Formula; System; Theory; Remark; Mean initial-state chemical shift in O 1s binding energy with respect to the same sites in the defect-free host [eV]
amorphous InGaZnO4 (cooled at 3 K/ps); "15 O atoms (those within 4 Å of the defect) at an O vacancy holding two H (charge 0; as two H on metals; the missing O was bonded to 2 In, 1 Ga and 1 Zn; nearest metals Ga at 1.7 Å, Zn at 2.0 Å, In at 2.2 Å, In at 2.6 Å and Zn at 3.3 Å)"; r²SCAN; "not checked against measurements; a learned potential made the glass"; 0.08